Relaxed structures from a DFT study of a free-standing 1.15 nm diameter [2-1-10] nanowire of Ni2Al3 (P-3m1); 31 atoms per repeat

They can include metastable forms, forms that only their symmetry keeps from distorting, and reference structures, such as a clean host or a free molecule. Many lattices were held, and may come from another functional.

A wire (19 Al and 12 Ni atoms), relaxed in PBEsol:
31
Lattice="4.0005 0 0 0 22.7 0 0 -11.35 19.6588" pbc="T F F"
Al 2 4.968 4.776
Al 2 2.728 6.022
Al 0 6.425 6.017
Al 2 9.346 6.141
Ni 2 5.21 7.128
Ni 0 8.623 7.092
Ni 0 1.675 7.222
Al 2 0.619 7.644
Al 0 3.986 7.664
Al 2 7.436 7.949
Al 0 10.86 8.138
Ni 2 2.895 8.522
Ni 0 6.274 8.504
Ni 2 9.776 8.519
Al 2 5.174 9.508
Al 0 8.546 9.524
Al 0 1.7 9.559
Al 2 2.985 10.908
Al 2 9.773 10.919
Al 0 6.289 10.995
Ni 0 1.821 11.928
Ni 2 5.165 11.927
Ni 0 8.704 11.872
Al 2 0.696 12.243
Al 2 7.467 12.583
Al 0 4.008 12.885
Ni 2 2.896 13.24
Ni 2 9.62 13.305
Ni 0 6.324 13.4
Al 2 5.331 14.318
Al 0 8.604 14.257

A wire (19 Al and 12 Ni atoms), relaxed in r2SCAN:
31
Lattice="4.0005 0 0 0 22.7 0 0 -11.35 19.6588" pbc="T F F"
Al 2 4.969 4.776
Al 2 2.741 6.033
Al 0 6.407 6.018
Al 2 9.398 6.161
Ni 2 5.201 7.12
Ni 0 8.623 7.069
Ni 0 1.675 7.232
Al 2 0.631 7.625
Al 0 3.986 7.667
Al 2 7.436 7.909
Al 0 10.841 8.109
Ni 2 2.896 8.532
Ni 0 6.277 8.504
Ni 2 9.776 8.519
Al 2 5.18 9.509
Al 0 8.546 9.506
Al 0 1.715 9.563
Al 2 2.98 10.918
Al 2 9.728 10.914
Al 0 6.296 11.003
Ni 0 1.812 11.934
Ni 2 5.168 11.925
Ni 0 8.679 11.865
Al 2 0.702 12.265
Al 2 7.464 12.625
Al 0 4.012 12.879
Ni 2 2.906 13.251
Ni 2 9.634 13.303
Ni 0 6.323 13.414
Al 0 8.613 14.248
Al 2 5.314 14.315
